First-principles data

Sr3As2 (strontium arsenide) (P-3m1) | r2SCAN (remark: doubtful: it relaxed to a cell whose proportions differ from the given one's by over 8%) | wavenumber of the lowest-lying optical phonon at the Brillouin zone centre (negative if imaginary) 86.13 1/cm
Pd4AgAu3 (R-3m) | SevenNet-l3i5 (machine-learned potential) | Voigt–Reuss–Hill shear modulus 39.57 GPa | E_VRH 109.0 GPa | elastic stiffness c11 204.4 GPa | elastic stiffness c12 115.8 GPa | elastic stiffness c13 113.6 GPa | elastic stiffness c33 243.0 GPa
ordered Ta0.5Nb0.5Bi (Pmm2) | PET-MAD-S 1.6 (machine-learned potential) (remark: without LO-TO splitting) | highest-frequency Γ mode without LO–TO splitting 229 1/cm
In4BPSb4 (R3m) | MS-B86bl | density of states N(E) averaged over approximately E_F ± 0.2 eV 0.120 states/eV per atom
MgGeZn3O5 (Imm2) | SevenNet-l3i5 (machine-learned potential) | ΔH_f -1.50 eV atom⁻¹
Pt5Au (P4/mmm) | SevenNet-0 (machine-learned potential) | volume per atom 16.0 Å3/atom
Al2ScZn (F-43m), on the lattice of Mg2ScZn | HSE06 (remark: doubtful) | density of states N(E) averaged over approximately E_F ± 0.2 eV 0.740 states/eV per atom | mean magnitude of the group velocity on the Fermi surface 6.297 10⁵ m/s
Mg3Sc4Zr (P4/mmm) | r2SCAN | phonon-limited in-plane resistivity ρ_ab at 300 K 39.88 μΩ cm | c-axis resistivity due to electron-phonon scattering at 300 K 124.3 μΩ cm | electron-phonon coupling constant λ 0.483 | conduction-electron mean free path at 300 K 4.630 nm
Ta2Nb4C3 (P-3m1) | PBEsol | volume per atom 13.8 Å3/atom
YAlPAs (Cc) | r2SCAN50 (remark: doubtful) | theoretical E_gap 2.36 eV
W2Mo4C5Si (P3m1) | PBEsol | bulk modulus B_0 343 GPa
ordered HgBr0.5I0.5 (P4_2cm) | LDA (remark: doubtful: it includes the strain energy of another functional's geometry) | ΔH_f -0.16 eV atom⁻¹